DFT results

Al1 Bi1 Br1 S4 Sb1 (space group Cm, No. 8), (001) in-plane biaxial strain of -2.4% by r2SCAN+D3(BJ)-ATM -> volume 23.2 Å³ per atom
Nb1 Pt3 (space group I4/mmm, No. 139) by r2SCAN -> resistivity at 300 K 16.4 μΩ cm
Al1 Ca1 Pd1 Si2 (space group I-4m2, No. 119), (100) in-plane biaxial strain of +2.4% by r2SCAN -> density of states within about 0.2 eV of the Fermi level 0.206 states/eV per atom, energy relative to the unstrained cell 12.69 meV/atom, mean in-plane stress, positive in tension 4.664 GPa
Ge1 N4 Si2 (space group Fd-3m, No. 227), at p = 2.5 GPa by mBEEF -> calculated smallest direct gap 3.840 eV
S1 Se2 Zn3 (space group P3m1, No. 156) by SOGGA -> volume 21.1 Å³ per atom
Ba2 La2 O2 S2 Se1 (space group C2/m, No. 12) by r2SCAN+D3(BJ)-ATM (remark: doubtful: it includes the strain energy of another functional's geometry) -> energy of mixing from Ba2La2O2S3 and Ba2La2O2Se3 in the C2/m structure 20.11 meV/atom
Ge1 Rh1 V1 (space group F-43m, No. 216) by RPA@r2SCAN -> energy of formation -0.43 eV per atom
As1 P1 Ru1 (space group Pmn2_1, No. 31) by PBEsol -> volume 15.4 Å³ per atom